First-principles data

* FeCo3Ga2 [#123]: r²SCAN theoretical band gap 0.00 eV
* Na6Hf2O7 [#2]: r2SCAN+rVV10 volume 12.7 Å³ per atom
* Sr3OTe2 [#62], V_Sr (q = 0): r²SCAN change of the net moment by a vacancy 0.45 μB
* V2Pt3 [#71]: r²SCAN (remark: 66% if the elements aren't told apart) share of the equilibrium shape on its main form of face 35 %
* lithium iron(III) oxide (LiFeO2) [#92]: r2SCAN+U formation energy -1.92 eV per atom; vs measured: LiFeO2 (cubic, Fm-3m): formation enthalpy = -769 kJ/mol, or -1.993 eV/atom (298 K)
* HgCd3Te4 [I-42m], interstitial N: r2SCAN+rVV10 binding energy of one added N atom -3.46 eV, volume that one added N atom takes up 7.3 Å³, change of the cell's net moment with one N atom added 1 μB
* La2GeS [I41/amd], (100) surface: r²SCAN (remark: on (100), next to Ge and La) barrier to splitting gaseous H2 in r2SCAN 0.265 eV, barrier to splitting adsorbed H2 in r2SCAN 0.41 eV, energy of H2's fragments side by side in r2SCAN -0.14 eV
* MnPd5Si [#123]: r²SCAN density 9.71 g/cm³, energy above competing phases 3 meV/atom, cohesive energy 4.60 eV/atom, states at Fermi level 0.25 per eV per atom
* SrRh2Ga2 [#70], (110) slab: r²SCAN surface energy 1.19 J/m²
* Mg2SbN3 [#12], spin polarisation off: r²SCAN density 5.49 g/cm³, cohesive energy 3.92 eV/atom
* Cu4TiS4 [#121]: an optimally tuned hybrid (PBE-based, with a spin-orbit correction) theoretical excess of the least direct gap over the band gap, by the optimally tuned hybrid 0.34 eV
* Fe8Al [#148]: r²SCAN magnetic moment 2.25 μB per atom